Computed values

SnCd2Zn2Te5 in #160; DFT (PBEsol); calculated direct band gap 0.724 eV
ZnCd4SeTe4 in Imm2; AM05; calculated direct band gap 0.744 eV
SiTe2 in Ibam, +1.5% biaxial strain in the (001) plane; HSE06+D3(BJ); calculated direct band gap 0.720 eV; energy relative to the unstrained structure 1.487 meV per atom; half-trace of the in-plane stress tensor (compression negative) 0.483 GPa
KBiSeTe in R3m; HSE06 hybrid DFT; calculated direct band gap 1.970 eV; directionally averaged hole effective mass (harmonic mean) 1.598 m0